Q: What does DD-RSH-CAM give for Zn on B's site in Al7BN8 (space group Cm) (an ordered alloy)?
A: The shortest Zn–N bond length, q = -3 is 2.05 Å and the Zn off-site displacement, q = -3 is 0.05 Å.

Q: What does HSE06 give for interstitial Zn in BN (space group F-43m) (remark: the guest may have taken a host atom's site)?
A: The shortest Zn–N bond length, q = 0 is 1.79 Å, the shortest Zn–N bond length, q = -1 is 1.82 Å and the shortest Zn–N bond length, q = -2 is 1.82 Å.

Task: estimate the r2SCAN result for interstitial Zn in GaAl7N8 (space group Cm) (an ordered alloy).
Answer: shortest Zn–N bond length, q = +2 1.89 Å, shortest Zn–N bond length, q = 0 1.96 Å and shortest Zn–N bond length, q = -2 1.91 Å